First-principles data

At the r²SCAN on r²SCAN+rVV10 geometries level, a Zn atom (in C2H5Zn; bonded to C, and to 3 O of the surface) of the adsorbed product of the step O-H* + ZnEt2 → O-ZnEt* + C2H6 on hydroxylated α-Al<sub>2</sub>O<sub>3</sub> (0001) facet with bridge-bonded OH at a surface concentration of 15.3/nm² (coverage = 0.73/nm2) (remark: the product may have lower forms) shows a ground-state partial charge on Zn from Bader analysis of 1.03 e, a final-state Bader charge of Zn, including the core-hole charge of 1.61 e and an extra electrons in the adsorbate's Bader volumes with the core hole relative to the ground state (overestimate of charge transfer) of 0.21.
According to r2SCAN, Zn<sub>In</sub> in IGZO (InGaZnO<sub>4</sub>) [#10] (Ga and Zn arranged in rows, -1 charge state, 6-fold oxygen-coordinated In site, bond lengths 2.15 to 2.21 Å) has a Zn Bader charge (one atom, 3.5 Å from the defect center) of 1.32 e.
At the r²SCAN on r²SCAN+rVV10 geometries level, a surface Zn atom (bonded to O, and to 2 N of the adsorbate; 1.5 Å above the adsorbate-free surface's top heavy atom) beside the adsorbed product of the step Hf(NMe2)3* → Hf(NMe2)2* + NMe2* (earlier: Hf(NMe2)4 dissociates at its bond to NMe2) on bare (10-10) facet of hexagonal wurtzite ZnO (coverage = 0.75/nm2) (remark: the product may have lower forms) shows a ground-state partial charge on Zn from Bader analysis of 1.14 e and a final-state Bader charge of Zn, including the core-hole charge of 1.64 e.
According to r2SCAN, one extra Zn atom in porous carbon-doped silicon oxide (SiCOH) with two methyl groups for each three Si (q = 0, mean over supercells) (remark: the glass is a bond-switching model) has a Q<sub>Bader</sub>(Zn) at the initial minimum of the migration path of 0.05 e, a total magnetic moment in the initial state of migration of 0 Bohr magnetons, a d<sub>min</sub>(Zn–X), X = any atom, migration initial state of 3.29 Å and a network deformation energy of the glass in the initial configuration of the diffusion hop of 0.00 eV.
At the r²SCAN+rVV10 level, one Zn atom on free-standing monolayer 1T-HfS2 with one S vacancy in the upper face (where it lands from below) shows a q<sub>Bader</sub>(Zn) of 0.04 e, a local magnetic moment on the Zn atom from Hirshfeld partitioning of 0.00 Bohr magnetons, a total spin moment M<sub>tot</sub> of 0 Bohr magnetons and a minimum Zn–S distance of 3.56 Å.
According to r2SCAN, Zn<sub>Ti</sub> in titanium carbide (TiC) [#225] has a Zn Bader charge of 1.03 e, an atomic magnetic moment of zinc of 0.0 Bohr magnetons, a relaxation volume of 1.8 Å3 and a minimum Zn-C distance of 2.23 Å.
At the r2SCAN level, an extra Zn atom in amorphous Si4O5N2 (charge 0, mean over cells' lowest sites) (remark: a learned potential made the glass) shows a q<sub>Bader</sub>(Zn) of 0.43 e and a total spin moment M<sub>tot</sub> of 0 Bohr magnetons.
At the r2SCAN level, Zn on Si's site in MoSi2 [I4/mmm] shows a Zn Bader charge of 0.11 e, an atomic magnetic moment of zinc of 0.0 Bohr magnetons, a relaxation volume of 1.9 Å3, a minimum Zn-Si distance of 2.55 Å and a minimum Zn-Mo distance of 2.66 Å.
According to r2SCAN, substitutional Zn solute on the Ga site at a coherent (111) twin boundary in gallium antimonide (GaSb) [#216] (rotation-type twin, total supercell charge -1) has a QTAIM charge of Zn in the site adjacent to the fault plane of 0.34 e, a distance between zinc and its closest atom, for Zn on the site nearest the fault plane of 2.619 Å, a Bader charge of Zn far from the fault of 0.33 e and a distance between Zn and its closest neighboring atom, far from the fault of 2.616 Å.
According to r2SCAN, an Zn atom inserted into amorphous In<sub>2</sub>O<sub>3</sub> (q = +2, mean over supercells) (remark: a learned potential made the glass) has a Bader charge on the zinc (Zn) atom at the migration transition state of 1.27 e, a net spin moment at the migration saddle point of 0 Bohr magnetons, a first-neighbor distance of Zn at the saddle point for migration of 1.90 Å and a saddle-point strain energy of the amorphous network during migration of 3.82 eV.
At the r2SCAN level, one additional Zn atom in an sp²-bonded amorphous BN network (q = 0, mean over supercells) (remark: the glass is a bond-switching model; charge or spin leaves the guest in some cells; an electronic state is unsure) shows a Bader charge on the zinc (Zn) atom at the migration transition state of 0.61 e, a net spin moment at the migration saddle point of 0 Bohr magnetons, a first-neighbor distance of Zn at the saddle point for migration of 2.19 Å and a saddle-point strain energy of the amorphous network during migration of 0.38 eV.
According to r2SCAN, Zn on Ta's site in amorphous Ta2N (mean over sites) (remark: a learned potential made the glass) has a q<sub>Bader</sub>(Zn) of 0.23 e, an atoms-in-molecules (AIM) volume of Zn of 12.8 Å3, an on-site magnetic moment of Zn of 0.0 Bohr magnetons and a first-neighbour distance of the Zn atom of 2.12 Å.